Simulation summary

r2SCAN with HSE06's shift gives 59.3HfO2-34.9TiO2-5.8La2O3 glass (mol%) (remark: a learned potential made the glass) a computed Eg (Tauc) of 4.30 eV. a learned potential gives Ge21S79 glass a volumetric mass density of 2.269 g cm⁻³, a number density of 33.67 atoms/nm³ and a mean coordination number (MCN) of 2.426.